Simulation summary

Calculations on CdBeS2 (I-42d) with HSE06 with spin-orbit coupling where it matters, averaged at 300 K, over all directions yield a HSE06 mean hole effective mass mh* of 0.84 m0.